DFT results

[HSE06 hybrid DFT] In2BiAs [I-42d]: calculated E_g = 0.00 eV
[PBEsol+D3(BJ)] γ-InSe, -3% uniaxial strain along [1-100]: energy relative to the unstrained structure = 4.391 meV atom⁻¹, uniaxial stress (tension positive) = -1.651 GPa